Calculated properties

Within hybrid DFT (HSE06), Sr5CrN5 (C2/m, #12) is found to have a theoretical band gap of 0.6 eV. Within hybrid DFT (HSE06), MgZrO3 (magnesium zirconate) (R3c, #161) is found to have a theoretical band gap of 6.5 eV. Within r2SCANh, Y2ZnO4 (C2/m, #12) is found to have a theoretical band gap of 4.4 eV. BaMgScF7 (P21/c, #14) was studied in r2SCAN+U, where its theoretical band gap equals 7.1 eV. Within hybrid DFT (HSE06), Mg3ZnTe4 (P-43m) is found to have a theoretical band gap of 2.8 eV. Within HSE06 with spin-orbit coupling, Ge2TeS (P21/m) is found to have a theoretical band gap of 0.8 eV. Within hybrid DFT (HSE06), CuHg2BS4 (I-42m, #121) is found to have a theoretical band gap of 1.4 eV. Within hybrid DFT (HSE06), Pt3Bi2S2 (I213, #199) is found to have a theoretical band gap of 0.0 eV. Within vdW-DF-cx, AlSiTe3 (P-31m) is found to have a theoretical band gap of 1.0 eV. Within hybrid DFT (HSE06), Al3O3(PO4) (R3m, #160) is found to have a theoretical band gap of 7.4 eV. ordered InSb0.875As0.125 (F-43m, #216) was studied in DFT (r2SCAN), where its theoretical band gap equals 0.0 eV. SiTeS (C2/m, #12) was studied in hybrid DFT (HSE06), where its theoretical band gap equals 1.9 eV.